DFT results

Task: estimate the r2SCAN+rVV10 result for HfO2, tetragonal, S.G. P42/nmc, 6.25% of cation sites occupied by Ce (in-plane cell vectors of the polar phase's (001) plane scaled by -3% biaxial strain, own orientation of lowest energy, one special quasi-random Hf30Ce2O64 cell).
Answer: effective coordination number of cerium 7.4, mean bond distance of Ce to its bonded neighbours 2.270 angstrom, effective coordination number of hafnium 6.5, mean bond distance of Hf to its bonded neighbours 2.123 angstrom, effective coordination number of oxygen 3.3 and mean bond distance of O to its bonded neighbours 2.130 angstrom

Task: estimate the r2SCAN+rVV10 result for ZrO2, tetragonal, S.G. P42/nmc, 12.5% of cation sites occupied by Ce (in-plane cell vectors of the polar phase's (111) plane scaled by -2% biaxial strain, own orientation of lowest energy, one special quasi-random Zr28Ce4O64 cell).
Answer: effective coordination number of cerium 7.5, mean bond distance of Ce to its bonded neighbours 2.290 angstrom, effective coordination number of zirconium 6.7, mean bond distance of Zr to its bonded neighbours 2.155 angstrom, effective coordination number of oxygen 3.4 and mean bond distance of O to its bonded neighbours 2.169 angstrom

Q: What does r2SCAN+rVV10 give for antipolar orthorhombic (Pbca) HfO2 with Ce on 12.5% of the cation sites, with the dopants filling adjacent cation planes in turn, normal to the polar phase's b axis (stress-free, Hf28Ce4O64 cell)?
A: The effective coordination number of cerium is 6.8, the mean bond distance of Ce to its bonded neighbours is 2.269 angstrom, the effective coordination number of hafnium is 6.8, the mean bond distance of Hf to its bonded neighbours is 2.139 angstrom, the effective coordination number of oxygen is 3.4 and the mean bond distance of O to its bonded neighbours is 2.149 angstrom.

Q: What does r2SCAN+rVV10 give for P21/c ZrO2 doped with 6.25% Ce on cation sites, the dopants filling adjacent cation planes in turn perpendicular to the b axis of the polar phase (no external stress, supercell composition Zr30Ce2O64)?
A: The effective coordination number of cerium is 6.7, the mean bond distance of Ce to its bonded neighbours is 2.258 angstrom, the effective coordination number of zirconium is 6.7, the mean bond distance of Zr to its bonded neighbours is 2.145 angstrom, the effective coordination number of oxygen is 3.4 and the mean bond distance of O to its bonded neighbours is 2.151 angstrom.